Simulation summary

According to r2SCAN+rVV10, a Hf5Te4(110)/Ti5Te4(110) junction has a work of separation W_sep of 0.980 J m⁻², a shortest interatomic distance across the interface of 2.80 angstrom and a ΔΦ (Hf5Te4 relative to Ti5Te4) of -0.343 eV.
According to r2SCAN+rVV10, a LaBO3(101)/TaON(100) junction has a work of separation W_sep of 1.46 J m⁻², a shortest interatomic distance across the interface of 2.08 angstrom and an interface dipole Δ of -1.70 eV.